hydroxylated (-111) surface of monoclinic ZrO2, with 4.5 bridging OH groups per nm², ethanol adsorbed, simulation cell cross-section 1.33 nm² by transition-state theory on HSE06-D3(BJ)//r2SCAN+rVV10 (remark: not checked against measurements; includes a rearrangement of the surface) -> Arrhenius activation energy of molecular desorption (250 °C) 1.37 eV, log10 of the rate constant of molecular desorption in s⁻¹ (150 °C) 0.8, log10 of the rate constant of molecular desorption in s⁻¹ (250 °C) 4.0, log10 of the rate constant of molecular desorption in s⁻¹ (350 °C) 6.1, log10 of the rate constant of molecular desorption in s⁻¹ (450 °C) 7.6
amorphous-phase Al2SiO5, one N2 molecule, single-cell bottleneck in a ring containing 3 aluminum, 3 silicon and 6 oxygen atoms, center-to-nearest-atom distance 1.59 Å in the pristine glass, closest approach 2.37 Å between N and O by r2SCAN on r2SCAN+rVV10 geometries (remark: not checked against measurements; a learned potential made the glass; bonds of the glass change) -> barrier to permeation (highest point of the easiest path through the glass, relative to the free gas) 2.77 eV, barrier to diffusion (highest point of the easiest path through the glass, relative to the lowest site) 2.86 eV
Zn-Ti co-doped wurtzite AlN with 8.33% Zn and 8.33% Ti on the cation sites, (0001) growth plane, 0% biaxial strain, disorder represented by a single quasi-random Al40Zn4Ti4N48 supercell by r2SCAN+rVV10 -> effective coordination number of Al 4.0, mean bond length of Al 1.889 Å, effective coordination number of Zn 4.0, mean bond length of Zn 2.026 Å, effective coordination number of Ti 4.0, mean bond length of Ti 1.922 Å
free pair of neutral phosphorus and cobalt atoms, most stable electronic state found, E = 0 for the dissociated atoms by scalar-relativistic Hartree-Fock (remark: not checked against measurements) -> interaction energy (0.5 Å apart) 801.0 eV, interaction energy (0.6 Å apart) 464.5 eV, interaction energy (0.7 Å apart) 275.1 eV, interaction energy (0.8 Å apart) 159.5 eV, interaction energy (0.9 Å apart) 95.06 eV, interaction energy (1 Å apart) 59.73 eV
WO3 (space group No. 14), Nb at the W position, under the most favourable growth conditions for the dopant, Δμ_Nb = -7.38 eV and Δμ_W = -5.96 eV relative to the elemental phases by r2SCAN with HSE06 band edges (remark: not checked against measurements) -> formation energy with Fermi level at valence band top (charge +2) -0.30 eV, formation energy with Fermi level at valence band top (charge -1) 2.64 eV, formation energy with Fermi level in mid gap 1.09 eV
formation of the AlBr2(CO)⁺/Br⁻ ion pair in electron collisions with free AlBr3(CO) molecules by B2GP-PLYP-D3(BJ)//ωB97X-D3(BJ) (remark: not checked against measurements) -> thermochemical threshold energy at 0 K 7.91 eV
low-density non-crystalline InGaZnO4 (mass density 4.75 g/cm³), Zn atom (bonded to 4 O; 3.40 Å from the defect) at an O vacancy holding one H (charge +1; as H on metal; the missing O was bonded to 2 In and 1 Ga; nearest metals Ga at 1.8 Å, In at 2.3 Å, In at 2.4 Å, Ga at 3.3 Å and Zn at 3.4 Å) by HSE06 on r2SCAN geometries (remark: such values missed their lab check; a learned potential made the glass) -> quadrupole coupling C_Q of ⁶⁷Zn 44.0 MHz
cubic Sc2O3 (space group Ia-3), Cr on Sc's site, on the 8a site with 6 O neighbours at a mean 2.12 Å by r2SCAN meta-GGA -> local moment on the Cr atom (charge +1, in its PAW sphere) 1.89 μB, local moment on the Cr atom (charge 0, in its PAW sphere) 2.64 μB, local moment on the Cr atom (charge -1, in its PAW sphere) 3.30 μB
NiAl (space group No. 221), ledge along [001] on the (110)-oriented surface, single-height unreconstructed steps separated by 14.2 Å terraces on (430), edge termination ranked second in stability by PBEsol at the centre of the chemical potential window, lowest coordination number 8 on Ni, 0.5 Al atoms missing per period with respect to bulk and terraces by r2SCAN+rVV10 on rescaled PBEsol geometries (remark: such dipoles came out smaller than the few measured ones) -> step dipole moment per period (positive if it lowers the work function) 0.148 D
gaseous Sn(C4H9)2(C4H6S2) (C4H9 has SMILES [CH2-]CCC, C4H6S2 has SMILES CC([S-])=C(C)[S-]), from the crystal with space group P-1, 4 formula units per primitive cell by rev-vdW-DF2 -> dipole moment 1.26 D, mean Sn-S bond length 2.431 Å, mean Sn-C bond length 2.185 Å
ZrN (space group No. 225), C bound to the Zr vacancy, C adjacent to 1 N, with N of the host shifted off the regular lattice sites by r2SCAN meta-GGA (remark: not checked against measurements) -> binding energy of interstitial C to the vacancy (positive if they attract, without zero-point energy) 0.91 eV, binding energy of interstitial C to the vacancy (positive if they attract, with zero-point energy) 0.88 eV
single F-for-O substitution in an amorphous oxide with cation composition In:Ga:Zn = 1:3:2, O site originally coordinated by two Ga (1.84, 1.85 Å) and one Zn (1.99 Å), Fermi level at the CBM, referenced to ½F2 and ½O2 by HSE06 hybrid DFT (remark: a learned potential made the glass; not checked against measurements; one site in one model) -> formation energy (charge +1) 0.06 eV
Al(N(CH3)2) adsorbed on Mo(321) by optB88-vdW//rev-vdW-DF2 (remark: the same calculation in rev-vdW-DF2 missed its lab check) -> formation energy (against Al(s), CH4(g), NH3(g) and H2(g)) -0.88 eV
Rh(acac)3(ads) on Rh(111) at a precoverage of 5.1 O nm⁻², 1.57 nm² cell, acac: acetylacetonate by rev-vdW-DF2 (remark: this method missed its lab check on clean surfaces) -> adsorption energy (negative if bound) -1.60 eV, change in adsorption energy from the clean surface (positive if weaker) 0.84 eV
clean AlN(10-10), Si atom (in C3H9Si; bonded to 3 C, and to N of the surface) of reacted SiMe3Cl (split into C3H9Si (on Al and N) and Cl (on Al)), surface coverage 1.08 nm⁻² by r2SCAN ΔSCF on r2SCAN+rVV10 geometries (remark: not checked against measurements; other products may be lower) -> core-level Si 2p3/2 binding-energy shift (relative to Si bonded to 3 C and Cl in gaseous SiMe3Cl) -1.07 eV, initial-state part of the Si 2p3/2 shift (relative to Si bonded to 3 C and Cl in gaseous SiMe3Cl) 0.22 eV, final-state (screening) part of the Si 2p3/2 shift (relative to Si bonded to 3 C and Cl in gaseous SiMe3Cl) -1.29 eV
InP, Bi at the P position, neutral charge state, defect density 1×10²⁰ cm⁻³ by PBEsol (partly with r2SCAN force constants) + T-matrix and Boltzmann transport (remark: the same calculation in r2SCAN missed its lab check) -> reduction of the lattice thermal conductivity at 300 K 64 %, added thermal resistivity at 300 K 34 m K/kW